DFT results

compound & case & method & remark & bulk-to-segregation-site energy difference for the solute, substitutional in bulk WSi₂ as reference (negative = exothermic segregation) [eV] \\
\hline
Ni substituting for W at the (114)[1-10] symmetric tilt grain boundary in C11b WSi2 & substituting for W 0.2 Å from the boundary plane, one solute atom per 0.82 nm² & r²SCAN & not checked against measurements & -1.20 \\